DFT results

Crystal, Symmetry, Case, Method, Result
BeCd₄Se₂Te₃, "Cm, no. 8", uniaxial strain ε = +1% along [001], HSE06@PBE, theoretical E_gap 1.3 eV
W₂S₃Te, "Pmn2₁, no. 31", -, r²SCAN+D3(BJ), theoretical min. direct gap 1.415 eV